HfO₂(1̄11) (monoclinic, chlorinated, terminal Cl 2.3/nm², bridging Cl 6.9/nm²), tetrakis(tert-butoxo)hafnium adsorbed, cell footprint 1.31 nm² by HSE06-D3(BJ)//r²SCAN+rVV10 (remark: not checked against measurements; includes the strain of a crowded layer) -> E_ads of the molecule (negative = bound) -1.20 eV
bare Ru(0001), H2 adsorbed on a full inhibitor layer of butyltrihydroxysilane (bound by Si(nBu)(OH)3 → SiC4H11O3* + ½ H2; 5.1 per nm²), 1.57 nm² cell by r²SCAN+rVV10 (remark: this method missed its lab check on layers' densities and losses) -> E_ads of the molecule (negative = bound) -0.30 eV